Calculated properties

The Mn_Ga–Sc_Ga pair in alpha-GaN (charge -1, spin 5/2, about Cs symmetry, nucleus: N with 3 Ga at 1.90 to 1.91 Å and 1 Mn at 2.07 Å, 2.07 Å from the atom with the most spin) was studied in DD-PBE0 on HSE06 geometries, where its isotropic part of the nitrogen-14 hyperfine tensor equals 1.33 MHz, its dipolar hyperfine coupling T of ¹⁴N (A∥ = A_iso + 2T) equals 0.33 MHz, its ¹⁴N NQCC equals -1.49 MHz and its spin-up minus spin-down electron count in the atom's Voronoi cell equals 0.068 electrons.
the reaction Si2H6* → 2 SiH3* on Ir(111) precovered with 1.9 hfac per nm² (1.61 nm² cell, hfac: hexafluoroacetylacetonate) was studied in rev-vdW-DF2 (remark: not checked against measurements; an adsorbed state may be short-lived; only a state on top of the layer, and a chemisorbed one may have been missed; it may split as it lands; a bond is so stretched that an adsorbate may be little more than its pieces), where its reaction energy relative to isolated adsorbed species, without coadsorbate interactions equals -2.95 eV.
The reaction O-H* + SiH3Cl → O-SiH3* + HCl (first ligand exchange) on hydroxylated monoclinic-phase HfO₂(-111) at 2.3 terminal plus 2.3 bridging OH per nm² (periodic cell with a 1.31 nm² cross section) was studied in HSE06-D3(BJ)//r2SCAN+rVV10 (remark: not checked against measurements), where its reactant adsorption energy (negative if bound) equals -1.63 eV and its overall reaction energy at the most favourable site found (isolated reactants → isolated products) equals -0.60 eV.
Within optB88-vdW//rev-vdW-DF2, the reaction CH2* → CH* + H* on Al/Cu-terminated η2-CuAl(001) (axes b < c < a) (remark: the same calculation in rev-vdW-DF2 missed its lab check) is found to have an ETS − EIS, with the adsorbed reactant as initial state of 1.70 eV.
Within r2SCAN+rVV10, a C atom (in C2H6N; bonded to 3 H and N; one of 2 alike) of the adsorbed product of the step Sn(NMe2)4 → Sn(NMe2)3* + NMe2* on clean TiN(100) (adsorbed at an areal density of 0.86/nm²) (remark: the product may have lower forms) is found to have a shortest C–H bond of 1.09 Å, a d_max(C–H) of 1.11 Å, a bond length d(C-N) of 1.44 Å and a vertical offset Δz from the highest non-H atom of the pre-adsorption surface of 2.9 Å.
An O atom (bonded to 4 Zn; 3.62 Å from the defect) at an O vacancy (charge 0; the missing O was bonded to 1 In, 1 Ga and 2 Zn; nearest metals Ga at 1.6 Å, In at 1.6 Å, Zn at 2.7 Å, Zn at 2.9 Å and Ga at 3.1 Å) in amorphous In-Ga-Zn-O (In:Ga:Zn = 1:1:2) was studied in DFT (r2SCAN) (remark: not checked against measurements; a learned potential made the glass; with the core hole its sign may differ), where its initial-state oxygen 1s core-electron binding energy minus its mean value in the film without defects equals 0.31 eV and its O 1s binding energy shift in the initial-state approximation, relative to the same atom without the defect equals 0.02 eV.
interstitial C in a TiN(001)/a-Al₂O₃/TiN(001) stack with an excess of 5.2 O per nm² (1.9 angstrom from the electrode's outer atomic plane at interface no. 1, 8.6×10¹³ per square centimetre) was studied in hybrid DFT (HSE06) (remark: one site in one model), where its electrons donated by the defect to the electrode (Bader) equals 0.73 and its net atomic charge of C from Bader analysis equals 1.05 e.
Within rev-vdW-DF2, adsorbed SiBr₃Cl on Sc–Si-terminated ScSi(010) (lattice constants ordered c < a < b) (remark: this method missed its lab check on binding energies) is found to have a harmonic Gibbs free energy of adsorption at 10 Pa and 200 °C of -2.00 eV, a harmonic Gibbs free energy of adsorption at 10 Pa and 300 °C of -1.76 eV and a harmonic Gibbs free energy of adsorption at 10 Pa and 400 °C of -1.52 eV.
Within rev-vdW-DF2, an ordered monolayer of the thiol C4H10S (R-SH → RS* + ½ H2, R = butyl) on bare (0001)-oriented titanium surface (4.49 × 10¹⁴ molecules/cm², 1 per cell) (remark: this kind of calculation missed its lab check; r2SCAN+rVV10's magnetism here may be an artefact; without spin, though the layer may be magnetic) is found to have a monolayer thickness d between the uppermost atoms of the uncoated substrate and of the molecules, neglecting H of 6.1 Å.
Within hybrid DFT (HSE06), the Au_Si–In_Si pair in diamond cubic Si (#227) (charge 0, spin 1, about C3v symmetry, nucleus: Si with 4 Si at 2.35 to 2.36 Å, 5.72 Å from the atom with the most spin, mean of 3 alike) (remark: the ground state is unsure; the isotropic part lacks core polarization) is found to have an isotropic hyperfine interaction with the ²⁹Si nucleus of -5.95 MHz and a ²⁹Si anisotropic HFCC A_aniso (A∥ = A_iso + 2A_aniso) of -1.53 MHz.
The reaction Si-O + HCl → Si-Cl + H-O of one molecule with one Si-O bond in standard-density a-SiO₂ network prepared by the bond-switch technique (attack on the Si of an SiO4 unit at one 1.62 Å bond chosen for a low saddle point, leaving O shared by 2 Si with a bridging angle of 122°) was studied in rev-vdW-DF2 on r2SCAN+rVV10 geometries (remark: barely checked against measurements; the glass is a bond-switching model; probably about 0.2 eV too low, to judge by coupled cluster on molecules; the attacked bond doesn't fully break), where its transition state energy ETS (referenced to the free gas and pristine glass) equals 0.54 eV and its activation barrier ΔE‡ referenced to the molecule's most stable precursor state at the bond equals 0.53 eV.
Within CCSD(T)//ωB97X-D3(BJ), the gas-phase EI fragmentation pathway MoF₂Cl₄ + e⁻ → MoFCl₄ + F⁺ + 2e⁻ (remark: not checked against measurements; some of this molecule's thresholds have a large triples correction) is found to have a thermochemical onset at 0 K of 20.23 eV.
Within LAK on r2SCAN geometries, a Ga atom (bonded to 4 O; 3.24 Å from the defect) at interstitial H (charge -1; as H on metal; nearest metals Zn at 1.7 Å, Ga at 1.7 Å, Zn at 2.7 Å, Zn at 3.0 Å and Zn at 3.1 Å) in non-crystalline Ga-Zn oxide of metal composition Ga:Zn = 1:2 (remark: such values missed their lab check; a learned potential made the glass; usually not the lowest form at this charge) is found to have a ⁷¹Ga NMR quadrupolar coupling parameter C_Q of 16.7 MHz.
Within r2SCAN+rVV10, a C atom (in C6H18N3Si; bonded to 2 H and N, and to Si of the surface) of reacted SiH(NMe2)3 (split into C6H18N3Si (on N and Si) and H (on N)) on bare (0001) face of beta-Si₃N₄ (adsorbed at an areal density of 0.67/nm²) (remark: the surface is metastable, as it has a lower form; other products may be lower) is found to have a bond length d(C-H) of 1.10 Å, a bond length d(C-N) of 1.47 Å, an adsorbate–surface C–Si bond length of 1.88 Å and a vertical offset Δz from the highest non-H atom of the pre-adsorption surface of 1.4 Å.
the intermediate that forms as HCl cleaves the In–N bond of an aqueous In(NH₂)₂(NH₃)-NHIn(NH₂)₂(NH₃) cluster representing InN (3 further explicit waters, etchant at 1 mol/L, its parts already together, a path on which the metal first binds the new group; at this point: with the bond whole and a new group other than water on the metal) was studied in B3LYP-D4/C-PCM, where its d(In–N) for the bond to the leaving group equals 2.232 Å.
Within DFT (r2SCAN), an H atom (of a hydroxyl; nearest O at 0.982 and 1.83 Å; its O has In at 2.10 Å (which has 6 O), In at 2.12 Å (6 O)) at interstitial H (charge +1; as a hydroxyl; nearest metals In at 2.5 Å, In at 2.5 Å, In at 2.6 Å, In at 2.9 Å and Ga at 3.0 Å) in non-crystalline In-Ga oxide of metal composition In:Ga = 2:1 (remark: such values missed their lab check, which had only other elements; a learned potential made the glass) is found to have a quadrupolar coupling C_Q(²H) of 0.237 MHz and an EFG tensor asymmetry of 0.07.